At the r²SCAN level, Al2Ir2CoFeZr2 (space group P-4m2) shows a volume of 14.9 A^3/atom.

According to r²SCAN, Nb2CoAs (space group P21/m) has a volume of 15.4 A^3/atom.

According to r²SCAN, sodium mercury fluoride (Na3HgF6) (space group R3) has a volume of 14.3 A^3/atom.

According to r²SCAN, hafnium platinum silicide (Hf3Pt4Si4) (space group Immm) has a volume of 16.0 A^3/atom.

At the r²SCAN level, nickel palladium phosphide (NiPd5P) (space group P4/mmm) shows a volume of 14.6 A^3/atom.

According to r2SCAN+rVV10, C12H17Cl3N2Pd (space group P-1) has a volume of 10.3 A^3/atom.

At the r²SCAN level, Hf2V3Mo intermetallic (space group R-3m) shows a volume of 16.6 A^3/atom.

According to r²SCAN, CaAu4Zn2Ga (space group R-3m) has a volume of 18.7 A^3/atom.

At the r²SCAN level, Ag5Au5Ga2 intermetallic (space group C2/m) shows a volume of 17.4 A^3/atom.

According to r²SCAN, Zr3Ni6Si5 (space group Pmmn) has a volume of 13.4 A^3/atom.

According to r²SCAN, YScZn (space group P4/nmm) has a volume of 23.9 A^3/atom.

At the r²SCAN level, MgIn9Ga2 intermetallic (space group P4/mmm) shows a volume of 24.3 A^3/atom.

According to r2SCAN+rVV10, Rb5O2Cl2 (space group C2/m) has a volume of 30.5 A^3/atom.

At the r2SCAN+rVV10 level, CaAtF (space group P4/nmm) shows a volume of 25.3 A^3/atom.

At the r2SCAN+rVV10 level, Ga2MnTe3S (space group P1) shows a volume of 28.6 A^3/atom.

At the r²SCAN level, sodium erbium zirconium sulfide (Na3Er3ZrS8) (space group R-3m) shows a volume of 23.2 A^3/atom.